DFT results

crystal, space group, method, minimum aluminum–fluorine bond distance d_min [Å], minimum cesium–fluorine bond distance d_min [Å]
Al2Cs3F9, P63/mmc, r²SCAN, 1.74, 3.02